First-principles data

PbMgSe$_2$ (space group C2/m), S dopant on a Se site (next to 3 Mg and 3 Pb), 1-in-16 replacement
functional: AM05
remark: doubtful: it includes the strain energy of another functional's geometry
substitution energy: 0.00 eV

Ca2CuZn4Ge3 (space group C222), Si substituting for Ge (4-fold site), 1 in 9
functional: PET-OMat-S (machine-learned potential)
substitution energy: 0.14 eV

ZrRu$_2$PbO$_6$ (space group R3), Ga dopant on a Pb site, 1-in-4 replacement
functional: MACE-MPA-0 (machine-learned potential)
substitution energy: -1.04 eV

RuAl2 (space group I4/mmm), Pt substituting for Al, 1 in 18
functional: DFT (r2SCAN)
remark: doubtful
substitution energy: 0.47 eV